r2SCAN meta-GGA gives CaLa2YCo [P4/mmm] a states at the Fermi level per eV per atom of its element (Ca 3d) of 0.59, a states at the Fermi level per eV per atom of its element (La 5d) of 1.41, a states at the Fermi level per eV per atom of its element (La 4f) of 0.15, a states at the Fermi level per eV per atom of its element (Y 4d) of 1.31 and a states at the Fermi level per eV per atom of its element (Co 3d) of 0.37.